Calculated properties

Mn3CoIr12 in P4/mmm was studied in r²SCAN, where its electrons per atom (filled shells, Mn 3d) equals 5.6, its band centre from the Fermi level (filled shells, Mn 3d) equals -2.90 eV, its electrons per atom (filled shells, Co 3d) equals 7.6, its band centre from the Fermi level (filled shells, Co 3d) equals -2.68 eV, its electrons per atom (filled shells, Ir 5d) equals 7.9 and its band centre from the Fermi level (filled shells, Ir 5d) equals -3.56 eV.
tetragonal BaSr2CaAg in P4/mmm was studied in r²SCAN (remark: metallic, and in good metals electrons carry most of the heat), where its bulk over shear modulus equals 1.74, its longitudinal sound speed equals 3.08 km/s, its transverse sound speed equals 1.76 km/s, its mean sound speed equals 1.95 km/s, its Debye temperature equals 160 K and its minimum lattice thermal conductivity equals 0.28 W/(m K).
Sc5Co2In2Ga in P4/mbm was studied in r²SCAN, where its field gradient Vzz (Co) equals 5.74 ×10²¹ V/m², its field gradient's asymmetry (Co) equals 0.37, its quadrupole coupling size (Co) equals 58.3 MHz, its highest NQR line (Co) equals 12.3 MHz, its field gradient Vzz (In) equals -6.10 ×10²¹ V/m² and its field gradient's asymmetry (In) equals 0.32.
hexagonal CaNi3RhC in P6/mmm was studied in r²SCAN, where its electrons per atom (filled shells, Ni 3d) equals 8.8, its band centre from the Fermi level (filled shells, Ni 3d) equals -2.25 eV, its electrons per atom (filled shells, Rh 4d) equals 8.5, its band centre from the Fermi level (filled shells, Rh 4d) equals -2.26 eV, its electrons per atom (filled shells, C 2p) equals 3.5 and its band centre from the Fermi level (filled shells, C 2p) equals -5.69 eV.
Ca3FeAlHf2SiO12 in I-42d was studied in r2SCAN+U, where its sizes of spin moments (with spin-orbit coupling, Fe) equals 3.78 μB.
Within r²SCAN, orthorhombic Mn2Ni3Pd3 in Pmmm is found to have an elastic constant (C44) of 110 GPa, an elastic constant (C55) of 111 GPa and an elastic constant (C66) of 112 GPa.
Within r²SCAN, Ca5Au2 in C2/c is found to have a shear modulus of 12.0 GPa, a Young's modulus of 31.9 GPa, a Poisson ratio of 0.33, a density of 4.45 g/cm³, a hydrostatic bulk modulus of 30.9 GPa and a universal anisotropy index of 1.2.
La3Ru2In2 in Pnma was studied in r²SCAN, where its mean Bader basin volume (La) equals 23.7 Å³, its mean Bader basin volume (Ru) equals 25.9 Å³ and its mean Bader basin volume (In) equals 25.6 Å³.
hexagonal La3NiGa3Sn2 in P-62m was studied in r²SCAN, where its states at Fermi level with spin-orbit coupling equals 0.58 per eV per atom.
La6RhBi2 in P-62m was studied in r2SCAN+rVV10, where its nearest neighbours (La–Rh) equals 2.97 Å and its nearest neighbours (La–Bi) equals 3.41 Å.
Within r²SCAN, orthorhombic La3Mg2Pd3In in Amm2 is found to have an electrons per atom (filled shells, La 5d) of 2.3, a band centre from the Fermi level (filled shells, La 5d) of -1.98 eV, an electrons per atom (filled shells, La 4f) of 0.2, a band centre from the Fermi level (filled shells, La 4f) of -1.74 eV, an electrons per atom (filled shells, Pd 4d) of 9.3 and a band centre from the Fermi level (filled shells, Pd 4d) of -3.27 eV.
orthorhombic Zr3SnC in Cmcm was studied in r²SCAN, where its calculated band gap equals 0.0 eV.
Within r2SCAN+rVV10, rhombohedral SrOsCl6 in R-3m is found to have a sizes of spin moments (with spin-orbit coupling, Os) of 1.01 μB.
Within r²SCAN, rhombohedral SrIrF6 in R-3 is found to have a nearest neighbours (Ir–F) of 1.94 Å and a nearest neighbours (Sr–F) of 2.44 Å.
Within r²SCAN, Zn12Bi in I4/mmm is found to have a mean Bader charge (Zn) of -0.02 e and a mean Bader charge (Bi) of 0.29 e.
NdNiAl in P-62m was studied in r²SCAN, where its volume equals 19 Å³/atom.